Simulation summary

crystal; system; functional; remark; result
clean (001) surface of C54-TiSi2; "reaction [CH3O]* + Ru(tmm)(CO)3 → [CH3O]Ru(tmm)(CO)2* + CO (Ru(tmm)(CO)3 = tricarbonyl(trimethylenemethane)ruthenium) at a full inhibitor layer of trimethoxy(propyl)silane (bound by Si(nPr)(OMe)3 → SiC5H13O2* + CH3O*; 1.3 per nm²), slab cell with a surface area of 1.57 nm²"; rev-vdW-DF2//r2SCAN+rVV10; "not checked against measurements; other bonds change too; the separated products may be too high; the slab has a lower form"; reaction energy (from the separated reactants to the separated products) 1.27 eV
polar Pca2₁ HfO2 with cation-site fractions of 6.25% Al and 6.25% Nb; (001) epitaxial film, 0% biaxial strain, alloy modeled by one Hf28Al2Nb2O64 SQS; HSE06 on r2SCAN+rVV10 geometries; not checked against measurements; computed band gap (counting any defect levels) 4.70 eV
Ga dangling bond (backed by three As) with added H near the interface of HfO2 on GaAs(110); 0.9 Å deep in GaAs from interface 2, the bottom (110) face of GaAs in contact with HfO2; r²SCAN; "one site in one model; a lower structure may be missing; not checked against measurements"; "binding energy (positive if bound) relative to interstitial H 6.4 Å into the GaAs (Fermi level at the VBM of GaAs) 0.96 eV; binding energy (positive if bound) relative to interstitial H 6.4 Å into the GaAs (Fermi level at mid-gap of GaAs) 1.81 eV; binding energy (positive if bound) relative to interstitial H 6.4 Å into the GaAs (Fermi level at the CBM of GaAs) 1.98 eV"
reaction ZrCl3(OCH2CF3)(g) + e⁻ → ZrCl2(OCH2CF3)⁺(g, rearranged) + Cl⁻(g) + e⁻; -; B2GP-PLYP-D3(BJ)//ωB97X-D3(BJ); not checked against measurements; thermochemical threshold energy at 0 K 8.33 eV
Sc–Y pair (neutral atoms, isolated); lowest state found, head-on (180° c.m. scattering), c.m. energies; scalar-relativistic MP2; not checked against measurements; "distance of closest approach (at 1 eV) 1.961 Å; distance of closest approach (at 3 eV) 1.821 Å; distance of closest approach (at 10 eV) 1.603 Å; distance of closest approach (at 30 eV) 1.350 Å; distance of closest approach (at 100 eV) 1.062 Å; distance of closest approach (at 300 eV) 0.814 Å"
the reaction Al(CH3CH(CH2)CH3)3* + TiBr4* → Al(CH3CH(CH2)CH3)3Br* + TiBr3* on Al-terminated Al3Ti(110); -; RPBE//rev-vdW-DF2; the program warned about an electronic state; activation barrier from the separately adsorbed reactants 0.06 eV
alpha-quartz SiO2(0001) bearing 9.7 geminal silanol groups per square nanometer; "N atom (in C11H25HfN3; bonded to 2 C and Hf) of reacted HfCp(NMe2)3 (turned into C11H25HfN3 (with H2 from the slab, on O)), coverage = 0.70/nm2"; r2SCAN on r2SCAN+rVV10 geometries; other products may be lower; "Bader charge of N (ground state) -1.26 e; Bader charge of N (with the core hole, counting its charge) -1.19 e; adsorbate's gain of Bader electrons with the core hole (which overstates the charge transfer) 0.13"
Al(C2H5)2I* → Al(C2H5)I* + C2H5* on Al/Sc-terminated Al3Sc(111); -; r2SCAN+rVV10//rev-vdW-DF2; "this method puts whole depositions too far uphill; an adsorbate has partly split"; reaction energy (each species adsorbed separately) 0.01 eV
native cobalt oxide, modelled as wurtzite CoO(0001) with 5.7 bridging OH/nm²; "reaction O-H* + Hf(NMe2)4 → O-Hf(NMe2)3* + HNMe2 (Hf(NMe2)4 = tetrakis(dimethylamido)hafnium) at a full inhibitor layer of butanethiol (bound by BuSH + OH* → C4H9S* + H2O; 5.7 per nm²), less one molecule per cell,, 1.40 nm² surface unit cell, gas-phase pressure of 10 Pa"; transition-state theory on rev-vdW-DF2//r2SCAN+rVV10; "not checked against measurements; from a constrained structure, not a true saddle; the final products' energy is unknown; this method nearly closes the oxide's gap; with estimated vibrations"; "log10 of the net rate per site in s⁻¹, ignoring competing reactions (150 °C) -46.3; log10 of the net rate per site in s⁻¹, ignoring competing reactions (250 °C) -38.5; log10 of the net rate per site in s⁻¹, ignoring competing reactions (350 °C) -33.1"
cubic SiC (3C, F-43m) doped with 4.5×10²⁰ cm⁻³ Bi (0.926% of the C sites); periodically repeated neutral dopants, lattice constants fixed at the undoped r2SCAN values, no SOC; TASK on r2SCAN geometries; not checked against measurements; number of free electrons per dopant 1
the reaction Co(acac)2* + H* → Co(acac)* + Hacac* on Co(0001); Hacac: acetylacetone (enol), acac: acetylacetonate; harmonic transition-state theory on optB88-vdW//rev-vdW-DF2; "the same calculation in rev-vdW-DF2 missed its lab check on barriers; only an estimate, as no saddle converged"; "log10 of the forward rate constant in s⁻¹ (200 °C, per site at unit coverages) -3.6; log10 of the forward rate constant in s⁻¹ (300 °C, per site at unit coverages) -0.4; log10 of the forward rate constant in s⁻¹ (400 °C, per site at unit coverages) 1.9; log10 of the backward rate constant in s⁻¹ (300 °C, per site at unit coverages) 7.5"
gas-phase reaction GaCl2(StBu) → GaCl2(SH) + Me2C=CH2; -; transition-state theory on ωB97M-V//PBE0-D3(BJ); not checked against measurements; "log10 of the high-pressure rate constant in s⁻¹ (200 °C) -7.6; log10 of the high-pressure rate constant in s⁻¹ (300 °C) -3.7; log10 of the high-pressure rate constant in s⁻¹ (400 °C) -1.0"